Computed values

With r2SCAN meta-GGA, we obtain for cleavage on the (211) plane of cubic niobium (Nb) (Im$\bar{3}$m) (with a stepped cut in a cell of 2.86 × 9.34 Å) (remark: not checked against measurements; r2SCAN probably overstates the clean faces' magnetism) a relaxed W$_{sep}$ (two-surface total, lowest-energy r2SCAN geometry found) of 4.88 J m-2. With harmonic transition-state theory on rev-vdW-DF2, we obtain for iodine transfer to the surface (SiI$_{2}$* → SiI* + I*) on Si-terminated NbSi$_{2}$(10$\bar{1}$2) with an initial Si adatom density of 15.6 nm⁻² (1.53 nm² cell) (remark: this method missed its lab check on clean surfaces' barriers; the surface itself rearranges; the layer rearranges into a lower form than its reference; an adsorbed state may be short-lived; the layer has a lower arrangement that the search missed; the layer is metastable) a log10(k$_{f}$/s⁻¹) at 200 °C of 11.8, a log10(k$_{f}$/s⁻¹) at 300 °C of 11.9, a log10(k$_{f}$/s⁻¹) at 400 °C of 12.1 and a log10 k$_{b}$ (s⁻¹ per site, unit coverages) at 300 °C of 7.9. Calculations on an N atom (bonded to 1 N at 1.61 Å and 2 Si at 1.69 to 1.78 Å; 0.0 Å from the defect's centre; 3.6 Å into the amorphous Si3N4 from the interface at the Ga face (0001) of GaN) at an N dangling bond (backed by two Si) (charge +1; 3.6 Å into the amorphous Si3N4 from the interface at the Ga face (0001) of GaN) in a stack of Si3N4 on the polar faces of GaN with r²SCAN ΔSCF on HSE06 geometries (remark: atoms' shifts narrowly missed their lab check; one small model of the interface; includes this model's interface dipole) yield a N 1s binding energy minus its average over interior sites of the GaN without the defect of 1.47 eV. With harmonic transition-state theory on optB88-vdW//rev-vdW-DF2, we obtain for the reaction HI* → H* + I* on Ni-terminated δ-Ni2Si(100) (axes b < a < c) precovered with 6.7 I per nm² (1.05 nm² cell) (remark: the same calculation in rev-vdW-DF2 missed its lab check on clean surfaces' barriers; the barrier may be too high, as the path starts above the reactants' lowest state; the saddle is mainly another motion than the bond's breaking) a log10(k$_{f}$/s⁻¹) at 200 °C of 9.1, a log10(k$_{f}$/s⁻¹) at 300 °C of 9.7, a log10(k$_{f}$/s⁻¹) at 400 °C of 10.2 and a log10 k$_{b}$ (s⁻¹ per site, unit coverages) at 300 °C of 5.6. With transition-state theory on rev-vdW-DF2, we obtain for a single O adatom on clean RuAl(110) (remark: the same calculation in r2SCAN+rVV10 missed its lab check on barriers) a Γ$_{hop}$ per path in the easiest direction at 25 °C of 33 s⁻¹, a Γ$_{hop}$ per path in the easiest direction at 100 °C of 6500 s⁻¹, a Γ$_{hop}$ per path in the easiest direction at 250 °C of 2.7e+06 s⁻¹ and a Γ$_{hop}$ per path in the easiest direction at 400 °C of 7.8e+07 s⁻¹. Calculations on a Zn atom (bonded to 5 O; 3.65 Å from the defect) at an O vacancy (charge +2; the missing O was bonded to 2 Ga and 1 Zn; nearest metals Ga at 2.0 Å, Ga at 2.3 Å, Zn at 2.5 Å, Ga at 3.1 Å and Ga at 3.4 Å) in amorphous gallium zinc oxide with an atomic Ga:Zn ratio of 2:1 with r2SCAN meta-GGA (remark: such values missed their lab check; a learned potential made the glass; includes a lasting rearrangement of the glass; the sign means little, as η is near 1) yield a ⁶⁷Zn NQCC (C_Q) of -23.0 MHz and a η (EFG) of 0.93. Calculations on the CHC(O)CHC(O)O + O → CC(O)CHC(O)O + OH reaction with all species adsorbed on Pt(111) with optB88-vdW//rev-vdW-DF2 (remark: the same calculation in rev-vdW-DF2 missed its lab check) yield an activation energy relative to the separately adsorbed reactants of 1.51 eV. With r2SCAN meta-GGA, we obtain for Mn at the coincidence interface of Rh(111) with Ti(0001) (one solute atom per 1.00 nm², matched at 16:13 surface cells, rotated by 13.9°, Ti strained by 1.6% and 1.6%) (remark: not checked against measurements; an idealized interface, with no sites tried inside the Ti; the conductor would break within itself first) a surface segregation energy of the solute at the Ti fracture surface relative to a substitutional site in bulk Rh (negative = favorable) of 1.27 eV. With r2SCAN meta-GGA, we obtain for a Zn atom (bonded to 4 O; 2.37 Å from the defect) at an O vacancy holding two H (charge +2; as one H on metal and a hydroxyl; the missing O was bonded to 2 Ga and 1 Zn; nearest metals Ga at 1.7 Å, Zn at 2.0 Å, Ga at 2.9 Å, Zn at 3.0 Å and Ga at 3.3 Å) in amorphous Ga-Zn oxide (Ga:Zn = 1:5) (remark: not checked against measurements; a learned potential made the glass; without the cell's charged background, about 0.2 eV higher per unit of positive charge; with the core hole its sign may differ) an initial-state chemical shift of the Zn 1s binding energy from its mean in the defect-free film of 0.04 eV and an initial-state Zn 1s core-level shift (CLS) from the same atom's binding energy in the pristine structure of 0.60 eV. Calculations on those unreacted N-H bonds that were held in place (6 per cell) around the step O-H* + Hf(NMe2)4 → O-Hf(NMe2)3* + HNMe2 on AlN(10-10), with one OH on each top Al and one H on each top N (0.9 nm² cell) with finite-field PBEsol (remark: not checked against measurements; the product may have lower forms; each bond is taken as a local mode) yield a total IR absorption intensity of these bonds' stretches in the step's product state (E-field along the surface normal) of 139 km/mol. Calculations on an O atom (bonded to 2 Ga and 1 Zn; 2.77 Å from the defect) at interstitial H (charge +1; as a hydroxyl; nearest metals Ga at 2.4 Å, In at 2.6 Å, Ga at 2.7 Å, Zn at 2.9 Å and Ga at 3.2 Å) in amorphous indium gallium zinc oxide with an atomic ratio of In:Ga:Zn = 1:3:2 with HSE06 on r²SCAN geometries (remark: such values missed their lab check; a learned potential made the glass; the sign means little, as η is near 1) yield a ¹⁷O QCC (C_Q) of -4.66 MHz. With HSEsol, we obtain for the Ge–Ca complex ($\mathrm{Ge_{Ga}}$–$\mathrm{Ca_{Ga}}$) in beta-gallium oxide (C2/m) (in its lowest form at each charge) (remark: not checked against measurements) a lowest principal elastic dipole moment at charge 0 (positive sign: defect expands the lattice) of 10.5 eV, a middle principal value of the elastic dipole tensor P$_{ij}$ at q = 0 (positive = expands the crystal) of 12.7 eV and a P$_{1}$ in the 0 charge state (elastic dipole principal values ordered P$_{1}$ ≥ P$_{2}$ ≥ P$_{3}$, positive for dilatation of the crystal) of 15.6 eV. With r2SCAN meta-GGA, we obtain for Ag diffusing by the vacancy mechanism in hexagonal niobium nitride (NbN) (P$\bar{6}$m2) (on N's site, paired with a vacancy of N) (remark: not checked against measurements; an upper bound; activation energies built on it missed their lab check) an activation energy for migration within the (001) plane of 3.14 eV, an upper bound on the barrier to 3D long-range migration, E$_{m}$ of 4.39 eV and a highest saddle-point energy for solute jumps, relative to the most stable solute–vacancy pair of 1.06 eV. With PBEsol on HSE06 geometries, we obtain for the Ti–Si complex ($\mathrm{Ti_{Si}}$–$\mathrm{Si_{C}}$) in 4H-silicon carbide (P6$_{3}$mc) (4H polytype, charge +1, spin 1/2, on the quasi-cubic site of C and the quasi-cubic site of Si, about C3v symmetry, nucleus: C with 4 Si at 1.88 to 1.89 Å, 3.31 Å from the atom with the most spin, mean of 3 alike) a ¹³C isotropic hyperfine parameter a$_{iso}$ of 6.21 MHz, a ¹³C anisotropic hyperfine parameter b (A∥ = a + 2b) of 2.87 MHz and a net spin within the atom's Voronoi cell of 0.027 electrons. With r2SCAN meta-GGA, we obtain for an In atom (bonded to 5 O; to 4 O without the defect; 3.50 Å from the defect) at interstitial H (charge -1; as H on metal; nearest metals In at 1.8 Å, Zn at 2.1 Å, Ga at 2.7 Å, Zn at 3.1 Å and Ga at 3.5 Å) in amorphous In-Ga-Zn oxide (In:Ga:Zn = 3:2:1) (remark: such values missed their lab check, which had only other elements; a learned potential made the glass; usually not the lowest form at this charge) an indium-115 quadrupolar coupling C_Q of -377 MHz and a η (EFG) of 0.33. Calculations on an ordered alloy with Sb on 1 of 8 P sites in indium phosphide (InP) (F$\bar{4}$3m) (neutral In8P7Sb cell of symmetry F-43m, in shear on (111) along [11-2], other stresses relaxed) with r2SCAN meta-GGA yield a relative change in shear-plane spacing at 1.4% shear strain of 0.0 %, a relative change in shear-plane spacing at 3.5% shear strain of 0.0 %, a relative change in shear-plane spacing at 7% shear strain of 0.0 %, a relative change in shear-plane spacing at 10.5% shear strain of 0.0 %, a relative change in shear-plane spacing at 14% shear strain of -0.1 % and a relative change in shear-plane spacing at 17.5% shear strain of -0.2 %. With rev-vdW-DF2, we obtain for HCOOH* dissociation to CHOH* + O* on C$_{6}$H$_{6}$/Mo(110) with 1.7 C$_{6}$H$_{6}$ species/nm² (1.75 nm² cell) (remark: this method missed its lab check on clean surfaces' barriers; the barrier may be too high, as the path starts above the reactants' lowest state; the clean surface's cell may differ in width) a coverage-induced shift of the transition-state energy from its clean-surface value, both relative to the gas phase of 0.09 eV. Calculations on an O atom (bonded to 2 In and 1 Zn; 3.26 Å from the defect) at an O vacancy (charge 0; the missing O was bonded to 3 In and 1 Zn; nearest metals In at 2.1 Å, In at 2.1 Å, Zn at 2.6 Å, In at 2.9 Å and Zn at 3.7 Å) in amorphous indium gallium zinc oxide with an atomic ratio of In:Ga:Zn = 10:1:1 with HSE06 on r²SCAN geometries (remark: such values missed their lab check; a learned potential made the glass) yield a ¹⁷O QCC (C_Q) of -5.60 MHz. With PBEsol ΔSCF on r²SCAN+rVV10 geometries, we obtain for an O atom (bonded to W, and to Ti of the surface) of intact adsorbed WOCl4 on bare TiN(100) surface (coverage 0.86 per nm²) (remark: its lab check passed, but had no case like this) an O 1s BE (vs. E$_{F}$, one-point calibration to experiment) of 530.33 eV. Calculations on an In atom (bonded to 4 O; 3.12 Å from the defect) at interstitial H (charge -1; as H on metal; nearest metals In at 1.9 Å, In at 2.8 Å, In at 2.8 Å, In at 3.1 Å and In at 3.5 Å) in amorphous In$_{2}$O$_{3}$ with HSE06 on r²SCAN geometries (remark: such values missed their lab check, which had only other elements; a learned potential made the glass; usually not the lowest form at this charge) yield an indium-115 quadrupolar coupling C_Q of -206 MHz. With r²SCAN with half a core hole, we obtain for an O atom (neighbours In at 2.15 Å (which has 5 O), In at 2.17 Å (5 O), In at 2.27 Å (6 O), In at 2.38 Å (6 O); 2.65 Å from the defect) at an O vacancy (charge +2; the missing O was bonded to 4 In; nearest metals In at 2.2 Å, In at 2.4 Å, In at 2.5 Å, In at 2.8 Å and Zn at 3.3 Å) in amorphous indium gallium zinc oxide with an atomic ratio of In:Ga:Zn = 3:1:1 (remark: such values missed their lab check; a learned potential made the glass; includes a lasting rearrangement of the glass) an O K-edge absorption onset shift relative to the same atom without the defect of -0.40 eV and a ΔE$_{centroid}$ (O K-edge XAS, relative to the same atom without the defect) of -0.45 eV. Calculations on an F atom (in F4S, which has no bond to the surface; bonded to S; one of 2 alike) of reacted SF6 (split into F4S (with no bond to the surface) and 2 × F (on Si)) on Si0.5Ge0.5(100), with OH on each dimer's Si and H on its Ge, on alternate sides of the row (coverage 0.82 per nm²) with HSE06 ΔSCF on r²SCAN+rVV10 geometries (remark: its lab check passed, but had no case like this; one random arrangement of the alloy; other products may be lower; less sure, as electrons probably drifted into a level that the hole pulls down) yield a F 1s BE (vs. E$_{vac}$ of the adsorbate-free surface, one-point calibration to experiment) of 692.86 eV. Calculations on Mg in an interstitial position in silicon (Si) (charge +1, spin 1/2, about Td symmetry, nucleus: Mg with 10 Si at 2.50 to 2.78 Å, part of the defect and with the most spin) with r²SCAN on HSE06 geometries (remark: probably depends on the cell's size; sensitive to the k-mesh; the isotropic part lacks core polarization) yield an A$_{iso}$(²⁵Mg) of -84.5 MHz and a b(²⁵Mg) = (A∥ − a)/2 of 0.00 MHz. With HSE06 ΔSCF on r²SCAN+rVV10 geometries, we obtain for an F atom (in C5HF6O2; bonded to C; F-C 1.34 Å; one of 3 alike) of reacted hexafluoroacetylacetone (enol) (split into C5HF6O2 (on Ga and N) and H (on N)) on bare GaN(10-10) (coverage 1.01 per nm²) (remark: not checked against measurements; other products may be lower) a core-level F 1s binding-energy shift (relative to F bonded to C in gaseous Hhfac, F-C 1.35 Å) of -2.06 eV.